DFT results

Task: estimate the r2SCAN result for an O atom (bonded to 1 In, 1 Ga and 2 Zn; 2.75 Å from the defect) at interstitial H (charge +1; as a hydroxyl; nearest metals Ga at 2.4 Å, Zn at 2.4 Å, Zn at 2.5 Å, Zn at 2.8 Å and Ga at 2.9 Å) in amorphous InGaZnO4 (remark: such values missed their lab check; a learned potential made the glass).
Answer: C_Q(¹⁷O) 2.16 MHz and η (EFG) 0.56